Ta5Nb3Mn4In4 (space group I4mm), at 7.5 GPa by rSCAN -> density of states within about 0.4 eV of the Fermi energy 0.620 states/eV per atom
CoAuCuBi₃ (space group P-3m1), at 6 GPa by mTASK -> density of states within about 0.4 eV of the Fermi energy 0.509 states/eV per atom